Computed values

PBEsol gives BaEuH2Cl2 [Imma] a mean Ba–neighbor distance (4 nearest neighbors) of 2.624 Å.